{"formula": "Al2 N4 Sc1 Y1", "sg": "No. 25", "case": "uniaxial [100] strain of -4.5%, laterally clamped", "xc": "PET-OMAD-S (machine-learned potential)", "energy relative to the unstrained cell [meV/atom]": 33.49, "uniaxial stress, positive in tension [GPa]": -23.38}
{"formula": "As1 Nb3 P3 Ta1", "sg": "No. 8", "case": "(001) biaxial strain, ε = +1%", "xc": "DFT-PBEsol", "energy relative to the unstrained cell [meV/atom]": 3.080, "mean in-plane stress, positive in tension [GPa]": 3.216}
{"formula": "Ba2 O6 Sn1 Ti1", "sg": "No. 123", "case": "(110) biaxial strain, ε = +1.5%", "xc": "PET-OMAD-S (machine-learned potential)", "energy relative to the unstrained cell [meV/atom]": 5.572, "mean in-plane stress, positive in tension [GPa]": 4.355}
{"formula": "Mo3 S5 Se3 Ta1", "sg": "No. 156", "case": "(0001) biaxial strain, ε = +1%", "xc": "rev-vdW-DF2", "energy relative to the unstrained cell [meV/atom]": 2.684, "mean in-plane stress, positive in tension [GPa]": 2.225}
{"formula": "Lu1 Ta1 Y1 Zr1", "sg": "No. 25", "case": "(001) biaxial strain, ε = -2.25%", "xc": "SevenNet-l3i5 (machine-learned potential)", "energy relative to the unstrained cell [meV/atom]": 10.17, "mean in-plane stress, positive in tension [GPa]": -2.939}
{"formula": "ZnSnO3 (zinc tin trioxide)", "sg": "No. 155", "case": "(0001) biaxial strain, ε = -2%", "xc": "MACE-MPA-0 (machine-learned potential)", "energy relative to the unstrained cell [meV/atom]": 9.217, "mean in-plane stress, positive in tension [GPa]": -6.336}
{"formula": "ordered Si0.5Ge2.5N4", "sg": "No. 9", "case": "(001) biaxial strain, ε = -2.4%", "xc": "DFT-PBEsol", "energy relative to the unstrained cell [meV/atom]": 15.99, "mean in-plane stress, positive in tension [GPa]": -8.907}
{"formula": "Ge3 N8 Si1 Sn2", "sg": "No. 6", "case": "+2% biaxial strain parallel to (001), zero out-of-plane strain", "xc": "DFT-PBE", "energy relative to the unstrained cell [meV/atom]": 9.992, "mean in-plane stress, positive in tension [GPa]": 5.950}
{"formula": "PtBi2 (platinum dibismuthide)", "sg": "No. 157", "case": "(0001) biaxial strain, ε = -3%", "xc": "DFT-PBE", "remark": "doubtful", "energy relative to the unstrained cell [meV/atom]": 16.00}
{"formula": "F2 Hf1 Te1", "sg": "No. 123", "case": "(001) biaxial strain, ε = +1%", "xc": "DFT-PBEsol", "energy relative to the unstrained cell [meV/atom]": 2.920, "mean in-plane stress, positive in tension [GPa]": 2.269}
{"formula": "SnGa4Se7", "sg": "Pc", "case": "+0.5% uniaxial strain along [001]", "xc": "PET-OMAD-S (machine-learned potential)", "energy relative to the unstrained cell [meV/atom]": 0.092, "uniaxial stress, positive in tension [GPa]": 0.225}
{"formula": "stishovite (silicon dioxide)", "sg": "No. 136", "case": "+2.25% shear deformation between [001] and [110]", "xc": "BKS (force field)", "energy relative to the unstrained cell [meV/atom]": 3.317, "shear stress [GPa]": 6.198}
{"formula": "Hf1 O8 Si2 Zr1", "sg": "No. 119", "case": "-1.2% strain applied along the [100] axis", "xc": "DFT-PBE", "energy relative to the unstrained cell [meV/atom]": 1.907, "uniaxial stress, positive in tension [GPa]": -4.312}
{"formula": "ordered Ta0.5Nb0.5C", "sg": "No. 187", "case": "+2% strain applied along the [11-20] axis", "xc": "DFT-PBEsol", "remark": "doubtful", "energy relative to the unstrained cell [meV/atom]": -0.691}
{"formula": "TiTa2W2Cr", "sg": "C2/m", "case": "+3.6% uniaxial strain along [100], other dimensions held", "xc": "SevenNet-l3i5 (machine-learned potential)", "energy relative to the unstrained cell [meV/atom]": 19.43, "uniaxial stress, positive in tension [GPa]": 10.31}
{"formula": "B3N2P", "sg": "Imm2", "case": "+0.8% uniaxial strain along [100]", "xc": "DFT-r2SCAN", "energy relative to the unstrained cell [meV/atom]": 0.763, "uniaxial stress, positive in tension [GPa]": 4.381}
{"formula": "Cs1 H6 K1 O6 Sn1", "sg": "No. 146", "case": "(0001) biaxial strain, ε = +2%", "xc": "MACE-MPA-0 (machine-learned potential)", "energy relative to the unstrained cell [meV/atom]": 0.364, "mean in-plane stress, positive in tension [GPa]": 0.230}
{"formula": "C6 Hf5 Nb1", "sg": "No. 12", "case": "(001) biaxial strain, ε = -2%", "xc": "DFT-r2SCAN", "remark": "doubtful", "energy relative to the unstrained cell [meV/atom]": 19.19}
{"formula": "B2 N1 P1", "sg": "No. 8", "case": "uniaxial [001] strain of +2.4%, laterally clamped", "xc": "r²SCAN+rVV10", "energy relative to the unstrained cell [meV/atom]": 9.679, "uniaxial stress, positive in tension [GPa]": 13.37}
{"formula": "ordered Sn0.5Ge0.5O", "sg": "No. 129", "case": "uniaxial [110] strain of +3%, laterally clamped", "xc": "optB88-vdW", "energy relative to the unstrained cell [meV/atom]": 7.675, "uniaxial stress, positive in tension [GPa]": 4.874}
{"formula": "Mo1 S2 Se2 W1", "case": "2D form, +0.8% uniaxial strain along the shortest lattice vector", "xc": "Stillinger-Weber (force field)", "energy relative to the unstrained cell [meV/atom]": 0.653, "uniaxial stress, positive in tension [N/m]": 0.874}
{"formula": "La1 N5 Y4", "sg": "No. 166", "case": "(0001) biaxial strain, ε = -1%", "xc": "PET-MAD-S 1.6 (machine-learned potential)", "energy relative to the unstrained cell [meV/atom]": 3.186, "mean in-plane stress, positive in tension [GPa]": -3.357}
{"formula": "Hf2ZrSe6", "sg": "P-3m1", "case": "+1.6% biaxial strain in the (0001) plane, other dimensions held", "xc": "PBE+D3(BJ)", "energy relative to the unstrained cell [meV/atom]": 5.139, "mean in-plane stress, positive in tension [GPa]": 2.121}
{"formula": "ordered Si0.5Sn0.5", "sg": "No. 8", "case": "(001) biaxial strain, ε = +1%", "xc": "DFT-PBEsol", "energy relative to the unstrained cell [meV/atom]": 1.787, "mean in-plane stress, positive in tension [GPa]": 1.081}
{"formula": "In1 Sb1 Te3", "case": "2D form, under an in-plane biaxial strain of -2%", "xc": "DFT-PBEsol", "energy relative to the unstrained cell [meV/atom]": 6.401, "mean in-plane stress, positive in tension [N/m]": -1.658}
{"formula": "PbSe", "case": "sheet, +1.2% biaxial strain in its plane", "xc": "GFN1-xTB (tight binding)", "energy relative to the unstrained cell [meV/atom]": 3.824, "mean in-plane stress, positive in tension [N/m]": 1.183}
{"formula": "zinc-blende CdS", "sg": "F-43m", "case": "-1% biaxial strain in the (001) plane", "xc": "DFT-PBE", "energy relative to the unstrained cell [meV/atom]": 0.917, "mean in-plane stress, positive in tension [GPa]": -0.484}
{"formula": "ZrPtSi", "sg": "F-43m", "case": "-1.5% biaxial strain in the (001) plane, other dimensions held", "xc": "PET-MAD-S 1.6+D3(BJ) (machine-learned potential)", "energy relative to the unstrained cell [meV/atom]": 10.11, "mean in-plane stress, positive in tension [GPa]": -6.046}
{"formula": "As1 Ga1 In1 P1", "sg": "No. 25", "case": "-1.2% strain applied along the [010] axis", "xc": "SevenNet-l3i5+D3(BJ) (machine-learned potential)", "energy relative to the unstrained cell [meV/atom]": 0.914, "uniaxial stress, positive in tension [GPa]": -1.017}
{"formula": "anatase-type stannic oxide", "case": "(100) biaxial strain, ε = -4.5%", "xc": "PET-OMAD-S (machine-learned potential)", "energy relative to the unstrained cell [meV/atom]": 59.76, "mean in-plane stress, positive in tension [GPa]": -16.84}
{"formula": "GaN (gallium(III) nitride)", "case": "+2% strain applied along the [1-100] axis", "xc": "Stillinger-Weber (force field)", "energy relative to the unstrained cell [meV/atom]": 4.007, "uniaxial stress, positive in tension [GPa]": 5.682}
{"formula": "CsRbPtI6", "sg": "F-43m", "case": "-2.4% biaxial strain in the (111) plane", "xc": "CHGNet 0.3.0 (machine-learned potential)", "energy relative to the unstrained cell [meV/atom]": 2.267, "mean in-plane stress, positive in tension [GPa]": -0.378}